- AgCuVO₄ (Pnma, no. 62), temperature: 300: Boltzmann equation in r²SCAN+U (remark: without scattering by spins) average lattice thermal conductivity at 300 K from the Boltzmann transport equation with r2SCAN+U 1.51 W/m-K, minimum over directions of the lattice thermal conductivity κl at 300 K from Boltzmann transport using r2SCAN with a Hubbard U correction 1.32 W/m-K, κ_lat anisotropy ratio (max/min) at 300 K from BTE calculations using r2SCAN with a Hubbard U correction 1.23
- Ca₃LaO₄ (R3̄m, no. 166): r2SCAN meta-GGA 633 nm reflectivity contrast between light polarizations 25 points, imaginary part of the interband dielectric function averaged over 800–2500 nm 0.4, ⟨σ_abs⟩/V over the 700–1350 nm band for a small sphere in H₂O 25.3 μm² per μm³, ⟨σ_abs⟩/V over the 400–700 nm band for a small sphere in H₂O 11.5 μm² per μm³
- Zr₃Rh₂IrIn₃ (P6̄, no. 174): r²SCAN with the coupling to phonons γ (r2SCAN) 25.07 mJ/(mol K²)
- ZnAu2O4 (I41/amd): r2SCAN meta-GGA bulk modulus K 86 GPa
- calcite lutetium borate (R3̄c, no. 167), temperature: 300: r2SCAN meta-GGA r2SCAN-BTE phonon thermal conductivity at 300 K, maximised over all directions 9.46 W/m-K, isotope-pure κph at T = 300 K, averaged over directions (BTE, r2SCAN) 9.02 W/m-K, 4-phonon to total scattering rate ratio for heat-carrying modes (phonon BTE, r2SCAN, 300 K) 4.7 %, phonon mean free path at 50% cumulative lattice thermal conductivity at 300 K (BTE, r2SCAN) 51.8 nm, BTE-calculated LTC along the a axis at 300 K using r2SCAN 8.60 W/m-K, lattice contribution to the thermal conductivity along b at 300 K (Boltzmann transport, r2SCAN meta-GGA) 8.60 W/m-K
- LaSbSiO6 (P21/c): HSE06 hybrid DFT magnetic moment 0.00 μB/atom
- BiFeO3 (P4mm): r²SCAN+U formation energy -1.52 eV/atom
- K₃AgAu₃ (Cmcm, no. 63): r²SCAN+rVV10 theoretical density 6.82 g/cc, ΔE vs. competing phases 19 meV/atom, cohesive energy (E_coh) 2.68 eV/atom, density of states at the Fermi level 0.25 per eV per atom